DFT results

We ran optB88-vdW on rev-vdW-DF2 geometries on an ordered monolayer of the thiol C11H24S (R-SH → RS* + ½ H2, R = undecyl) on clean Cu(111) (2-molecule cell, 5.21 molecules/nm²) (remark: not checked against measurements; without the metal adatoms that real thiolates bind) and found that its grafting energy per molecule from the vapour onto the ungrafted surface (favourable when negative) is -2.33 eV.